Simulation summary

rhombohedral LAO [R-3c], Sb(i) diffusion, path: the lowest for long-range travel, charge +3; PBEsol (remark: rough, as the host's stress is far from linear; a rival form or path lies close; an unconfirmed saddle; not checked against measurements); minimum eigenvalue of ΔPij = Pij(saddle) − ⟨Pij(ground state)⟩, averaged over orientations, P being the elastic dipole tensor (positive for expansion) 0.3 eV; intermediate principal component of the activation elastic dipole, saddle point minus orientation-averaged ground state (positive if it expands the crystal) 6.1 eV; largest eigenvalue of ΔPij = Pij(saddle) − ⟨Pij(ground state)⟩ averaged over orientations (positive for lattice expansion) 12.9 eV
fully passivated Si(100)-2×1 with one NH2 on each dimer atom along one side of the row and one H on each along the other, band of the wag of NH2 bonded to Si (3 modes per cell) at the reacting site before the step N-H* + SiMe3(NMe2) → N-SiMe3* + HNMe2, 1.2 nm² cell; r2SCAN+rVV10; ω_harm (intensity-weighted mean) 532 1/cm; harmonic frequency with H replaced by D 429 1/cm
a-In-Ga-O (cation ratio In:Ga = 1:2), In atom (bonded to 5 O; 3.19 Å from the defect) at interstitial H (charge +1; as a hydroxyl; nearest metals Ga at 2.5 Å, In at 2.6 Å, Ga at 2.7 Å, Ga at 2.8 Å and In at 3.2 Å); r2SCAN (remark: such values missed their lab check, which had only other elements; a learned potential made the glass); C_Q(¹¹⁵In) 210 MHz; EFG asymmetry parameter η 0.75
a single Ge adatom on Pt(100); RPBE (remark: not checked against measurements); adsorption energy relative to the free atom (negative = bound) -5.614 eV
Si3H8 on δ-Ni2Si(100) in the b < a < c setting, Ni-terminated, precovered with CO (5.7 nm⁻²), 1.05 nm² cell; r2SCAN+rVV10//rev-vdW-DF2 (remark: the same calculation in rev-vdW-DF2 missed its lab check on clean surfaces; the layer rearranges into a higher form than its reference, and a lower one may exist; it may split as it lands; an adsorbate has partly split); adsorption energy relative to that on the clean surface (positive = destabilized) 2.26 eV
c-indium(III) oxide, Co(In), on the In site with 6 O neighbours at a mean 2.18 Å, net spin 1 μB at charge +1 and 2 μB at charge 0, in a metastable form at charge 0; HSE06 (remark: a lower electronic state was found); (0/+) defect level above the top of the valence band 1.19 eV; (0/+) defect level below the bottom of the conduction band 1.41 eV
freestanding (101)-oriented Hf0.5Zr0.5O2 thin film 8 cation layers thick, cut from the ferroelectric orthorhombic Pca2_1 phase, polar axis c, Hf and Zr in alternate planes, at -1.5% biaxial strain, with 1 × (OH⁻ added on the positive face and H⁺ added on the negative face) per 36 Å² cell; r2SCAN+rVV10 (remark: not checked against measurements; the bare film is only metastable; sensitive to the arrangement of H); change in ionization potential relative to the bare film (from the bulk VBM, averaged over both surfaces) -0.41 eV
ordered Mg0.5Zn0.5Se [P-4m2], H(i), an ordered alloy; DD-RSH-CAM (remark: a lower state may be missing; this method missed its lab check); highest thermodynamically stable charge state 1 e; minimum stable charge state -1 e
bare Cu(100), ordered monolayer of the phosphonic acid C6H2F5O3P (R-PO(OH)2 → RPO3H* + ½ H2, R = pentafluorophenyl); BEEF-vdW on rev-vdW-DF2 geometries (remark: not checked against measurements; a small difference, which magnifies errors); differential reaction energy per molecule from 2.63 to 3.16 molecules/nm² (negative = favorable) -2.2 eV; differential reaction energy per molecule from 3.16 to 3.94 molecules/nm² (negative = favorable) -2.1 eV
hydroxylated anatase TiO2(001), with 4.7 terminal OH per nm², C atom (bonded to 3 H and C; C-C 1.48 Å) of intact adsorbed acetylacetone (enol), coverage 0.78 per nm²; HSE06 ΔSCF on r2SCAN+rVV10 geometries (remark: the real surface's full reconstruction is left out); C 1s binding energy (referenced to the vacuum level of the adsorbate-free surface, calibrated to one measured line) 291.25 eV
(0001) surface of β-Si3N4 terminated by NH2 (6.0 nm⁻²) and NH (6.0 nm⁻²), etch step (*N)SnF3 + HF(g) + H2O(g) → *NH + H2O(g) + SnF4(g) (HF breaking the last Sn-N back bond, with H2O as the proton's relay; once the site has reacted with 2 HF; Sn in place of the reacting Si atom; the site also has a dative bond to *NH; the site also has a dative bond to *NH2), 1.50 nm² cell; HSE06-D3(BJ)//r2SCAN+rVV10 with a ωB97M-V cluster correction (remark: not checked against measurements; a proton is already shared or passed in the adsorbed state); E_coads (both molecules before reaction, negative when bound) -1.27 eV
acid-promoted Si-O bond cleavage of Si(CH2CH2CF3)(OH)2-OSiH3 by H3O⁺ in aqueous solution, a cluster model for low-k dielectrics and silane monolayers, 3 further explicit waters, etchant at 1 mol/L, associative path; r2SCAN-D4/SMD//B3LYP-D4 (remark: this method missed its lab check; the change with temperature is unreliable; probably too high, as the hydronium must stay beside the bond); log10 of the per-bond transition state theory rate in s⁻¹ at 80 °C in 1 M etchant -2.6; log10 of the per-bond transition state theory rate in s⁻¹ at 160 °C in 1 M etchant -1.9
2H-WSe2 (P63/mmc) with Cl on 1.56% of the Se sites (5.0×10²⁰ cm⁻³), bulk layered crystal, periodic array of neutral dopants, at the undoped r2SCAN+rVV10 lattice, no spin-orbit coupling; LAK on r2SCAN+rVV10 geometries (remark: not checked against measurements; one dopant per cell can't show mixed charge states); number of free electrons per dopant atom 1
a-SiOC (9 at.% C, H-free, Si42C10O64 supercell), reaction Si-O + CH3OH → Si-OCH3 + H-O of one molecule with one Si-O bond, at one 1.63 Å bond picked as typical, with the attacked Si bonded to 4 O, and the leaving O to 2 Si at an angle of 134° to the bond; r2SCAN+rVV10 (remark: this method missed its lab check on reaction energies; the glass is a bond-switching model); energy change on reaction, starting from the free gas and the gas-free glass (negative when favoured) 0.76 eV
2H-aluminum nitride, Na(Al), charge 0, spin 1, about Cs symmetry, nucleus: N with 3 Al at 1.82 to 1.84 Å and 1 Na at 2.20 Å, 3.55 Å from the atom with the most spin; r2SCAN on HSE06 geometries; ¹⁴N NQCC -0.29 MHz; net spin within the atom's Voronoi cell 0.096 electrons
polar orthorhombic (Pca21) ZrO2 with Ga on 6.25% of the cation sites and compensating vacancies on 1.56% of the O sites, clamped to the polar phase's (111) plane at +2% biaxial strain, in its own lowest orientation, one quasi-random Zr30Ga2O63 cell; r2SCAN+rVV10; V per cation 34.37 Å3; average biaxial film stress σf (compressive negative) 4.6 GPa
a-Ga-Zn-O (cation ratio Ga:Zn = 1:2), Ga atom (neighbours O at 1.85, 1.90 and 1.92 Å; nearest metal Zn at 2.87 Å; 1.64 Å from the defect) with the most spin in its sphere at an O vacancy (charge +1; the missing O was bonded to 1 Ga and 2 Zn; nearest metals Ga at 1.6 Å, Zn at 1.9 Å, Zn at 2.1 Å, Ga at 2.9 Å and Zn at 3.4 Å); HSE06 on r2SCAN geometries (remark: a learned potential made the glass; this form is never the stable one in HSE06); s-channel spin population in the atom's projector augmented-wave sphere 0.133 electrons; p component of the local spin magnetization in the PAW sphere 0.125 electrons; d-orbital spin population in the atom's PAW sphere 0.006 electrons
orthorhombic antimony triselenide, P(Se), on the 4c site with 3 Sb neighbours at a mean 2.87 Å; HSE06 (remark: not checked against measurements); (−/+) defect level above the top of the valence band 0.64 eV; (−/+) defect level below the bottom of the conduction band 0.80 eV
NF3 adsorbed on chlorinated monoclinic HfO2(-111), with 2.3 terminal Cl and 6.9 bridging Cl per nm², coverage 0.76 per nm², intact; HSE06-D3//r2SCAN+rVV10 (remark: not checked against measurements); ΔE_ads (negative means binding) -0.17 eV
extra tungsten atom in amorphous hydrogenated silicon carbide (a-SiC:H) with H content of 42%, charge 0, mean over cells; r2SCAN (remark: not checked against measurements; the glass is a bond-switching model; a lower path may be missing; an electronic state is unsure; a saddle is unconfirmed); Em (10 Å, from lowest-energy site) 7.49 eV
near-interface V_N–Cl defect in the SiO2/GaN(1-100) stack, 0.5 Å into the GaN from interface 1; HISS (remark: one site in one model; includes a wider rearrangement of the stack; its depth differs with its charge; the same calculation in HSE06 missed its lab check); Fermi level position above the GaN VBM where the stable charge state changes between +2 and 0 2.82 eV
(0001) surface of fluorinated α-Al2O3, 10.2 F atoms/nm², reaction Al(OH)* + 2 F* → Al vacancy + AlF2(OH)(g) at a top Al atom (originally bonded to 3 F and 3 O), in a rebuilt form of the surface, 1.37 nm² cell; r2SCAN+rVV10 (remark: not checked against measurements; the surface has many rebuilt forms, and lower ones may exist); energy cost of releasing the etch product from the surface into the gas phase 5.44 eV
film of Hf0.5Zr0.5O2 on SiO2-covered Si(001), O atom (bonded to 3 Si at 1.77 to 1.82 Å; 4.4 Å from the defect's centre; at the Si/SiO2 interface at the channel's lower face) at an O vacancy (charge +2; 2.3 Å into the amorphous SiO2 from the SiO2/Hf0.5Zr0.5O2 interface nearest the channel's lower face) in a stack; r2SCAN ΔSCF on HSE06 geometries (remark: atoms' shifts narrowly missed their lab check; one small model of the interface; includes a wider rearrangement of the stack; atoms move off their sites); O 1s CLS vs. the average BE in the interior of the defect-free a-SiO2 layer atop the channel 0.93 eV
amorphous mixed oxide of indium, gallium and zinc in the atomic proportions 4:1:1, In atom (bonded to 6 O; 3.50 Å from the defect) at an O vacancy (charge 0; the missing O was bonded to 4 In; nearest metals In at 1.8 Å, In at 2.1 Å, In at 2.2 Å, In at 2.8 Å and In at 3.5 Å); r2SCAN (remark: such values missed their lab check, which had only other elements; a learned potential made the glass; includes a lasting rearrangement of the glass; the sign means little, as η is near 1); C_Q(¹¹⁵In) 233 MHz; EFG asymmetry parameter η 0.91